First-principles data

PBEsol gives a neutral Te vacancy (7-fold site) in K3SiTe3 in C2/m (28-atom cell, from the pure elements) a defect formation energy of 1.87 eV.
r2SCAN predicts that the V(Al)^0 defect in In2AlP3 (indium aluminum phosphide) in No. 4 (24-atom cell, from the pure elements) (remark: doubtful: it includes the strain energy of another functional's geometry) has a defect formation energy of 4.69 eV.
rev-vdW-DF2 predicts that the Al(Mg)^0 defect in Mg-Y-Zn-Al compound Mg3Y3Zn2Al in No. 157 (27-atom cell, from the pure elements) (remark: doubtful: it includes the strain energy of another functional's geometry) has a defect formation energy of -0.46 eV.
HSE06 gives a neutral Al-on-Pt antisite (9-fold site) in BaPt4Al6 in P-6m2 (33-atom cell, from the pure elements) (remark: doubtful: it includes the strain energy of another functional's geometry) a defect formation energy of 3.19 eV.
HSE06 predicts that the V(Ti)^0 defect (site 2 of 3) in SrPb2Ti3O9 (strontium lead titanium oxide) in No. 6 (30-atom cell, from the pure elements) (remark: doubtful: it includes the strain energy of another functional's geometry) has a defect formation energy of 12.53 eV.
PBEsol gives the Sc(Co)^0 defect in Sc-Ru-Co compound Sc4RuCo in No. 97 (24-atom cell, from the pure elements) a defect formation energy of 1.87 eV.
TM predicts that the V(In)^0 defect (6-fold site) in MgSnIn4Se8 (magnesium tin indium selenide) in No. 160 (28-atom cell, from the pure elements) (remark: doubtful: it includes the strain energy of another functional's geometry) has a defect formation energy of 1.41 eV.
r²SCAN+D3(BJ) predicts that a neutral Te-on-Sn antisite in HfSnSe2Te2 in P-3m1 (24-atom cell, from the pure elements) has a defect formation energy of 1.40 eV.